Within r²SCAN, the Al–Al complex (Al_{Y}–Al_{Y}) in cubic Y₂O₃ (0 charge state, on two yttrium sites, one coordinated by 6 O at 2.25 to 2.33 Å and the other by 6 O at 2.28 Å) (remark: such values missed their lab check, which had only other elements) is found to have an initial-state Y 3d core-level binding energy shift relative to the pristine crystal for an atom 2.7 Å from the defect center of 0.14 eV, an initial-state contribution to the Y 3d XPS binding-energy shift from the pristine crystal, averaged over 2 atoms 4.3 Å from the defect centre of 0.18 eV, an initial-state contribution to the Y 3d XPS binding-energy shift from the pristine crystal, averaged over 2 atoms 4.6 Å from the defect centre of 0.08 eV, an initial-state Y 3d core-level binding energy shift relative to the pristine crystal for an atom 5.1 Å from the defect center of 0.32 eV and an initial-state Y 3d core-level binding energy shift relative to the pristine crystal for an atom 5.3 Å from the defect center of -0.01 eV.